At the r²SCAN on r²SCAN+rVV10 geometries level, an F atom (bonded to H, and to Si of the surface) of intact adsorbed HF on bare β-Si3N4(10-10) (coverage 0.76 per nm²) (remark: at best metastable, as a reacted form is lower) shows an initial-state Bader charge of F (no core hole) of -0.84 e.